First-principles data

When MoOCl4 adsorbed on a full inhibitor layer of (dimethylamino)trimethylsilane (bound by SiMe3(NMe2) + H* → SiC3H9* + C2H7N; 2.8 per nm²), less one molecule per cell, on amorphous SiO2 surface bearing 4.1 OH groups per nm² (A = 1.45 nm², P = 10 Pa) is calculated with transition-state theory on r2SCAN+rVV10 (remark: not checked against measurements; one patch of a glass that a learned potential made; the slab has a lower form; with estimated vibrations), the log10 of the equilibrium site occupancy (fraction of sites) by the intact molecule at 400 °C, neglecting reactions is -8.9.